{"formula": "the aqueous cleavage of the Hf-O bond of Hf(OH)3-OHf(OH)3 (a cluster model of HfO2) by acid hydrolysis with H3O⁺", "case": "no further explicit waters, etchant at 1 mol/L, hydrolysis", "xc": "ωB97M-V/C-PCM//B3LYP-D4", "remark": "this method missed its lab check; the change with temperature is unreliable; the metal has fewer neighbors than in many solids, so may react far more easily than its film; the metal may hold too few waters; with so few waters the separated reactants lie too high, so the etchant seems too reactive; ωB97M-V's barriers on metals are below measured ones; forms with a further bridge, which can be much lower, were left out", "log10 of the Eyring rate constant per bond (s⁻¹) at 80 °C and 1 M etchant": -3.2, "log10 of the Eyring rate constant per bond (s⁻¹) at 160 °C and 1 M etchant": -0.4}
{"formula": "gas-phase dissociative ionization e⁻ + Zr(NEt2) → Zr⁺ + NEt2 + 2 e⁻", "xc": "B2GP-PLYP-D3(BJ)//ωB97X-D3(BJ)", "remark": "not checked against measurements; a ground state's spin is unsure; an atom's spin-orbit lowering may be too small", "thermodynamic threshold energy at 0 K [eV]": 10.03}